amorphous 1:2:1 indium-gallium-zinc oxide, O atom (bonded to 2 Ga and 1 Zn; to 3 Ga and 1 Zn without the defect; 2.65 Å from the defect) at an O vacancy (charge 0; the missing O was bonded to 1 In, 2 Ga and 1 Zn; nearest metals Ga at 1.6 Å, In at 1.7 Å, Ga at 2.1 Å, Zn at 2.5 Å and Zn at 3.6 Å) by r2SCAN (remark: such values missed their lab check; a learned potential made the glass) -> quadrupole coupling C_Q of ¹⁷O -5.40 MHz, field-gradient asymmetry η 0.64
amorphous indium zinc oxide with an atomic In:Zn ratio of 1:3, O atom (bonded to 4 Zn; 3.13 Å from the defect) at interstitial H (charge -1; as H on metal; nearest metals Zn at 1.7 Å, Zn at 1.8 Å, In at 2.7 Å, Zn at 2.7 Å and Zn at 2.9 Å) by LAK on r²SCAN geometries (remark: such values missed their lab check; a learned potential made the glass; usually not the lowest form at this charge) -> quadrupole coupling C_Q of ¹⁷O 2.17 MHz
amorphous indium gallium oxide with an atomic In:Ga ratio of 3:1, O atom (bonded to 3 In at 2.01 to 2.16 Å), defect-free, quenched sample 2 by r²SCAN with semicore states (remark: such values missed their lab check; a learned potential made the glass) -> quadrupole coupling C_Q of ¹⁷O 3.76 MHz
a-InGaZnO4 model prepared by cooling at 3 K/ps, O atom (bonded to 1 In and 2 Zn at 1.87 to 2.09 Å), defect-free, quenched sample 5 by HSE06 on r²SCAN geometries (remark: such values missed their lab check; a learned potential made the glass) -> quadrupole coupling C_Q of ¹⁷O 5.07 MHz
amorphous In-Ga oxide (In:Ga = 1:1), O atom (bonded to 3 In and 1 Ga; 3.60 Å from the defect) at interstitial H (charge +1; as a hydroxyl; nearest metals In at 2.7 Å, In at 2.7 Å, Ga at 2.8 Å, In at 2.8 Å and In at 2.9 Å) by HSE06 on r²SCAN geometries (remark: such values missed their lab check; a learned potential made the glass; includes a lasting rearrangement of the glass) -> quadrupole coupling C_Q of ¹⁷O 2.34 MHz
amorphous 1:3:2 indium-gallium-zinc oxide, O atom (bonded to 1 In and 2 Ga; 3.20 Å from the defect) at an O vacancy holding one H (charge +1; as H on metal; the missing O was bonded to 2 In and 1 Ga; nearest metals Ga at 1.8 Å, In at 2.1 Å, In at 2.2 Å, Ga at 3.1 Å and Ga at 3.2 Å) by HSE06 on r²SCAN geometries (remark: such values missed their lab check; a learned potential made the glass) -> quadrupole coupling C_Q of ¹⁷O 5.68 MHz
amorphous indium gallium oxide with an atomic In:Ga ratio of 1:2, O atom (bonded to 2 In and 2 Ga at 1.87 to 2.41 Å), defect-free, quenched sample 2 by r²SCAN with semicore states (remark: such values missed their lab check; a learned potential made the glass) -> quadrupole coupling C_Q of ¹⁷O -2.41 MHz
amorphous form of In2O3, O atom (bonded to 3 In; 3.94 Å from the defect) at interstitial H (charge -1; as H on metal; nearest metals In at 1.9 Å, In at 2.0 Å, In at 2.9 Å, In at 3.1 Å and In at 3.1 Å) by HSE06 on r²SCAN geometries (remark: such values missed their lab check; a learned potential made the glass; usually not the lowest form at this charge) -> quadrupole coupling C_Q of ¹⁷O 5.55 MHz
amorphous 2:2:1 indium-gallium-zinc oxide, O atom (bonded to 1 In, 1 Ga and 1 Zn; 3.54 Å from the defect) at interstitial H (charge +1; as a hydroxyl; nearest metals Ga at 2.4 Å, Ga at 2.4 Å, In at 2.9 Å, In at 3.1 Å and Ga at 3.1 Å) by HSE06 on r²SCAN geometries (remark: such values missed their lab check; a learned potential made the glass) -> quadrupole coupling C_Q of ¹⁷O 5.85 MHz
amorphous 3:1:2 indium-gallium-zinc oxide, O atom (bonded to 1 In, 1 Ga and 2 Zn; 3.74 Å from the defect) at interstitial H (charge +1; as a hydroxyl; nearest metals Ga at 2.7 Å, In at 2.8 Å, In at 2.8 Å, In at 2.8 Å and Zn at 2.9 Å) by LAK on r²SCAN geometries (remark: such values missed their lab check; a learned potential made the glass; includes a lasting rearrangement of the glass) -> quadrupole coupling C_Q of ¹⁷O 2.97 MHz
amorphous 1:1:4 indium-gallium-zinc oxide, O atom (bonded to 1 Ga and 2 Zn; to 1 In, 1 Ga and 1 Zn without the defect; 3.57 Å from the defect) at interstitial H (charge +1; as a hydroxyl; nearest metals In at 2.5 Å, Zn at 2.5 Å, Zn at 2.5 Å, Zn at 2.7 Å and In at 2.8 Å) by r2SCAN (remark: such values missed their lab check; a learned potential made the glass; includes a lasting rearrangement of the glass) -> quadrupole coupling C_Q of ¹⁷O 3.98 MHz, field-gradient asymmetry η 0.59
amorphous 2:1:2 indium-gallium-zinc oxide, O atom (bonded to 1 In, 1 Ga and 2 Zn; 3.24 Å from the defect) at interstitial H (charge -1; as a hydroxyl; nearest metals Zn at 2.3 Å, Ga at 2.5 Å, Ga at 2.5 Å, Zn at 2.6 Å and Zn at 2.8 Å) by r2SCAN (remark: such values missed their lab check; a learned potential made the glass; metals trap two of the electrons, and in HSE06 such forms are almost never as stable as charge +1) -> quadrupole coupling C_Q of ¹⁷O 1.47 MHz, field-gradient asymmetry η 0.71
amorphous 2:3:1 indium-gallium-zinc oxide, O atom (bonded to 1 In and 2 Ga; 2.71 Å from the defect) at an O vacancy holding one H (charge +1; as H on metal; the missing O was bonded to 2 In and 1 Ga; nearest metals Ga at 1.7 Å, In at 2.1 Å, In at 3.3 Å, In at 3.5 Å and Ga at 3.6 Å) by LAK on r²SCAN geometries (remark: such values missed their lab check; a learned potential made the glass) -> quadrupole coupling C_Q of ¹⁷O 4.79 MHz
amorphous In-Zn oxide (In:Zn = 1:1), O atom (bonded to 3 In and 1 Zn; 3.41 Å from the defect) at an O vacancy holding one H (charge -1; as H on metal; the missing O was bonded to 2 In and 1 Zn; nearest metals In at 1.6 Å, In at 1.8 Å, Zn at 2.3 Å, In at 3.2 Å and In at 3.3 Å) by r2SCAN (remark: such values missed their lab check; a learned potential made the glass; the structure isn't a minimum in HSE06; it may ionize in a larger cell; metals trap two of the electrons, and in HSE06 such forms are almost never as stable as charge +1; the sign means little, as η is near 1) -> quadrupole coupling C_Q of ¹⁷O -1.17 MHz, field-gradient asymmetry η 0.96
amorphous 5:1:6 indium-gallium-zinc oxide, O atom (bonded to 2 In and 1 Zn at 1.93 to 2.12 Å), defect-free, quenched sample 4 by HSE06 on r²SCAN geometries (remark: such values missed their lab check; a learned potential made the glass) -> quadrupole coupling C_Q of ¹⁷O 5.20 MHz
amorphous In-Ga-Zn oxide (In:Ga:Zn = 4:2:3), O atom (bonded to 2 Ga and 1 Zn at 1.84 to 1.99 Å), defect-free, quenched sample 3 by LAK on r²SCAN geometries (remark: such values missed their lab check; a learned potential made the glass) -> quadrupole coupling C_Q of ¹⁷O 4.89 MHz
amorphous 2:1:1 indium-gallium-zinc oxide, O atom (bonded to 3 In at 2.08 to 2.14 Å), defect-free, quenched sample 1 by r2SCAN (remark: such values missed their lab check; a learned potential made the glass) -> quadrupole coupling C_Q of ¹⁷O 5.44 MHz, field-gradient asymmetry η 0.47
amorphous In-Ga-Zn oxide (In:Ga:Zn = 1:3:6), O atom (bonded to 1 Ga and 2 Zn; to 1 In, 1 Ga and 2 Zn without the defect; 2.65 Å from the defect) at interstitial H (charge -1; as a hydroxyl; nearest metals Zn at 2.4 Å, Zn at 2.4 Å, Zn at 2.6 Å, Zn at 2.7 Å and In at 2.7 Å) by r2SCAN (remark: such values missed their lab check; a learned potential made the glass; it may ionize in a larger cell; metals trap two of the electrons, and in HSE06 such forms are almost never as stable as charge +1) -> quadrupole coupling C_Q of ¹⁷O 3.09 MHz, field-gradient asymmetry η 0.12
amorphous form of Ga2O3, O atom (bonded to 3 Ga; 3.65 Å from the defect) at interstitial H (charge -1; as H on metal; nearest metals Ga at 1.7 Å, Ga at 1.8 Å, Ga at 2.6 Å, Ga at 3.2 Å and Ga at 3.4 Å) by HSE06 on r²SCAN geometries (remark: such values missed their lab check; a learned potential made the glass; usually not the lowest form at this charge) -> quadrupole coupling C_Q of ¹⁷O 4.08 MHz
amorphous 3:1:1 indium-gallium-zinc oxide, O atom (bonded to 1 In and 2 Zn; 2.95 Å from the defect) at interstitial H (charge +1; as a hydroxyl; nearest metals In at 2.6 Å, In at 2.6 Å, In at 3.0 Å, Ga at 3.2 Å and In at 3.8 Å) by LAK on r²SCAN geometries (remark: such values missed their lab check; a learned potential made the glass; the sign means little, as η is near 1) -> quadrupole coupling C_Q of ¹⁷O 3.60 MHz
amorphous Ga-Zn oxide (Ga:Zn = 1:5), O atom (bonded to 2 Ga and 2 Zn; 3.12 Å from the defect) at an O vacancy (charge 0; the missing O was bonded to 4 Zn; nearest metals Zn at 1.6 Å, Zn at 1.7 Å, Zn at 1.7 Å, Zn at 1.9 Å and Zn at 3.7 Å) by HSE06 on r²SCAN geometries (remark: such values missed their lab check; a learned potential made the glass) -> quadrupole coupling C_Q of ¹⁷O 2.41 MHz
amorphous 1:1:2 indium-gallium-zinc oxide, O atom (bonded to 2 In, 1 Ga and 1 Zn at 1.86 to 2.23 Å), defect-free, quenched sample 2 by LAK on r²SCAN geometries (remark: such values missed their lab check; a learned potential made the glass) -> quadrupole coupling C_Q of ¹⁷O 2.69 MHz
amorphous indium gallium oxide with an atomic In:Ga ratio of 2:1, O atom (bonded to 4 In at 2.14 to 2.45 Å), defect-free, quenched sample 1 by r2SCAN (remark: such values missed their lab check; a learned potential made the glass) -> quadrupole coupling C_Q of ¹⁷O -2.20 MHz, field-gradient asymmetry η 0.45